PBE0 predicts that GeSi4 (R-3m) (+1.5% uniaxial strain along [1-100]) has a theoretical bandgap energy of 1.69 eV. In experiments on Si0.8Ge0.2 (alloy, amorphous), the optical gap is 1.62 eV (film, hydrogenated (a-Si1-xGex:H), glow discharge).
GGA-PBE predicts that YAlIn2N4 (Pmm2) has a theoretical bandgap energy of 0.25 eV.
RPBE gives tetragonal ScZnTlC2 (No. 115) (at 15 GPa) a theoretical bandgap energy of 0.00 eV.
HSE predicts that tetragonal Sc2O2Se (No. 139) (at 15 GPa) has a theoretical bandgap energy of 2.08 eV.